Calculations on the gas-phase reaction [BH2(NEtMe)]2 → 2 BH2(NEtMe) with a collision-limit estimate on r2SCAN-D4//PBE0-D3(BJ) (remark: not checked against measurements) yield a log10 of an upper bound on the high-pressure rate constant in s⁻¹ (200 °C) of 12.6.
Calculations on the gas-phase reaction Zr(iPr)(OMe)3 → ZrH(OMe)3 + propene with transition-state theory on r2SCAN-D4//PBE0-D3(BJ) (remark: not checked against measurements) yield a log10 of the high-pressure rate constant in s⁻¹ (200 °C) of -1.4, a log10 of the high-pressure rate constant in s⁻¹ (300 °C) of 1.1 and a log10 of the high-pressure rate constant in s⁻¹ (400 °C) of 2.8.
With HSE06 on r2SCAN geometries, we obtain for an In atom (neighbours O at 2.11, 2.17, 2.20, 2.22, 2.22 and 2.22 Å; nearest metal Ga at 3.02 Å; 5.08 Å from the defect) at an O vacancy (charge +1; the missing O was bonded to 1 In and 2 Ga; nearest metals Ga at 1.8 Å, Ga at 1.9 Å, In at 2.3 Å, In at 3.5 Å and Ga at 3.6 Å) in amorphous ternary oxide containing indium and gallium in a mole ratio of 1 to 1 (remark: a learned potential made the glass; this form is never the stable one in HSE06) a net s spin on the atom (in its PAW sphere) of 0.002 electrons, a net p spin on the atom (in its PAW sphere) of 0.001 electrons and a net d spin on the atom (in its PAW sphere) of 0.001 electrons.
With hybrid DFT (HSE06), we obtain for an O vacancy next to 2 substitutional N on 2 neighboring O sites, near the interface of amorphous SiO<sub>2</sub> on amorphous InGaZnO<sub>4</sub> (1.3 Å into the a-InGaZnO<sub>4</sub> from interface 1) (remark: one site in one model; this method missed its lab check) an isotropic Ga-69 hyperfine coupling of the atom with the most spin (charge state -1) of 2155.5 MHz.
Calculations on Al(CH3CH(CH3)O)(N(CH3)2) adsorbed on Al-terminated Al3Ti(110) with optB88-vdW//rev-vdW-DF2 (remark: the same calculation in rev-vdW-DF2 missed its lab check) yield a formation energy (against Al(s), CH4(g), H2O(g), NH3(g) and H2(g)) of 0.59 eV.
Calculations on the initial uptake of (1-ethyl-1,4-cyclohexadiene)(ethylbenzene)ruthenium after the inhibitor trimethoxy(propyl)silane (100 Pa; a layer with a one-molecule gap in each cell wherever it stays) on bare TiN(100) compared with a-Si<sub>3</sub>N<sub>4</sub> terminated by 4.3 NH<sub>2</sub> and 4.3 NH groups per nm² (at 10 Pa precursor) with transition-state theory on optB88-vdW//r2SCAN+rVV10 (no better than guessing on published processes) (remark: r2SCAN+rVV10 missed its lab check on sticking probabilities; first steps on ideal surfaces, not a film's selectivity; one patch of a glass that a learned potential made; the limits are for a further step that takes 1 s or no time; the slab has a lower form; this approach missed its lab check on selectivity) yield a lower limit of log10 of the uptake rate on TiN(100) over that on Si3N4 (150 °C) of 8.1, a lower limit of log10 of the uptake rate on TiN(100) over that on Si3N4 (250 °C) of 5.0, a lower limit of log10 of the uptake rate on TiN(100) over that on Si3N4 (350 °C) of 4.4, a upper limit of log10 of the uptake rate on TiN(100) over that on Si3N4 (150 °C) of 14.7, a upper limit of log10 of the uptake rate on TiN(100) over that on Si3N4 (250 °C) of 8.8 and a upper limit of log10 of the uptake rate on TiN(100) over that on Si3N4 (350 °C) of 6.5.
With r2SCAN with semicore states, we obtain for an O atom (bonded to 2 Ga and 1 Zn at 1.84 to 1.95 Å) in amorphous InGaZnO_x (In/Ga/Zn molar ratio 1/3/6) (quenched, defect-free, sample ID 2) (remark: such values missed their lab check; a learned potential made the glass) a quadrupole coupling C_Q of ¹⁷O of 4.76 MHz.
Calculations on the Cu<sub>i</sub> defect in zinc blende GeSi in F-43m, No. 216 (ordered cell, defect charge +1, scattering by free carriers not included) with PBEsol (partly with r2SCAN force constants) + T-matrix and Boltzmann transport (remark: the same calculation in r2SCAN missed its lab check on dopants that give free carriers; the real, disordered material conducts heat much less well) yield a lattice thermal conductivity at 300 K (1e17 defects/cm³) of 107 W/(m K), a lattice thermal conductivity at 300 K (1e18 defects/cm³) of 98.1 W/(m K), a lattice thermal conductivity at 300 K (1e19 defects/cm³) of 77.3 W/(m K), a lattice thermal conductivity at 300 K (1e20 defects/cm³) of 42.9 W/(m K) and a lattice thermal conductivity at 300 K (1e21 defects/cm³) of 17.7 W/(m K).
Calculations on an O atom (bonded to 1 In and 3 Zn at 1.95 to 2.12 Å) in amorphous InGaZnO<sub>4</sub> quenched at 270 K/ps (quenched, defect-free, sample ID 7) with r2SCAN with semicore states (remark: such values missed their lab check; a learned potential made the glass) yield a quadrupole coupling C_Q of ¹⁷O of 3.77 MHz.
With HSE06-D3(BJ)//r2SCAN+rVV10, we obtain for the reaction SiH4(g) + Cl* → H* + SiH3Cl(g) (exchange with a surface group; the two bonds swap partners) at a surface Si atom on (2×1) phase of Cl-covered Si(001) (surface supercell of 2.36 nm²) (remark: not checked against measurements; includes a rearrangement after desorption) an overall barrier (largest rise from any state to a later one, desorption included) of 1.53 eV.
With transition-state theory with Eckart tunneling on PW6B95-D3(BJ)//ωB97X-D3(BJ), we obtain for the protolytic elimination of H2 from SiH2Cl2 + (CH3)2NNH2 to form SiHCl2NHN(CH3)2 in the gas phase (remark: the same calculation in ωB97M-V missed its lab check on rates) a log10 of the rate constant in cm³ molecule⁻¹ s⁻¹ (100 °C, high-pressure limit) of -34.0, a log10 of the rate constant in cm³ molecule⁻¹ s⁻¹ (200 °C, high-pressure limit) of -30.3, a log10 of the rate constant in cm³ molecule⁻¹ s⁻¹ (300 °C, high-pressure limit) of -27.7 and a log10 of the rate constant in cm³ molecule⁻¹ s⁻¹ (400 °C, high-pressure limit) of -25.8.
Calculations on the P<sub>Al</sub> defect in w-aluminium nitride (charge -2, atom: N with 1 P at 1.85 Å and 3 Al at 1.85 to 1.90 Å, 1.8 Å from the defect) with DFT (r2SCAN) yield a Bader charge of N (ground state) of -2.24 e and a change in the Bader charge of N (from the perfect crystal) of 0.16 e.
With r2SCAN+rVV10, we obtain for a free-standing (010) film of 6 cation layers cut from monoclinic (P21/c) ZrO2 (with 2 NH3 taken up on each face per 27 Å² cell) (remark: the same calculation in HSE06 missed its lab check; sensitive to the arrangement of H; the k-mesh can miss a band edge) an ionisation energy (from the bulk band edge, mean of both faces) of 4.83 eV.
With vdW-DF2, we obtain for Mo(NMe2)4 adsorbed on W(110), with half a layer of O in threefold hollows (2×1) (adsorbed as the whole molecule, 0.88 per square nanometre) (remark: not checked against measurements) an adsorption energy (negative if bound) of -1.39 eV.
Calculations on the •Si≡Si3 defect near the HfO<sub>2</sub>/Si(001) interface (0.6 Å into the Si from interface 1, the upper (001) face of Si against HfO2, total charge +1, reaction: Si-H + H in a bond of the channel → bare Si + H2) with HISS (remark: one path at one site in one model; the same calculation in HSE06 missed its lab check) yield a forward barrier of 2.86 eV, a reverse barrier of 2.08 eV and a reaction energy (final less initial state) of 0.77 eV.
With rev-vdW-DF2, we obtain for CCHCHCHC adsorbed on the TiSi<sub>2</sub> (131) facet terminated by silicon and titanium (C54 structure, a axis shortest, c axis longest) a shortest bond from adsorbate C to surface Si of 1.85 Å, a shortest bond from adsorbate C to surface Ti of 2.31 Å, a longest C-C bond length within the adsorbate of 1.45 Å and a longest C-H bond length within the adsorbate of 1.10 Å.